Task: estimate the PBEsol on HSE06 geometries result for the complex formed by C-site P and C-site F in 4H-SiC in P63mc, hexagonal (4H polytype, charge +1, spin 1/2, on the quasi-cubic site of C and the quasi-cubic site of C, about C1 symmetry, nucleus: C with 4 Si at 1.86 to 1.90 Å, 1.86 Å from the atom with the most spin).
Answer: carbon-13 contact hyperfine coupling 32.9 MHz, anisotropic ¹³C HFC A_aniso (A∥ = A_iso + 2A_aniso) 4.16 MHz and integrated spin magnetization in the atom's Voronoi volume 0.059 electrons